Crystal  Space group  Theory  Formation energy [eV atom⁻¹]
rhombohedral TaAgO₃  R3̄, #148  r²SCAN  -2.21
Pd3As2Se4  Pbca  GGA-PBEsol  -0.31
triclinic Zr₁₆AsO₃₁  P1, #1  r²SCAN  -3.54
rhombohedral ordered Ge₀.₅Si₀.₅  R3̄m, #166  r²SCAN  0.01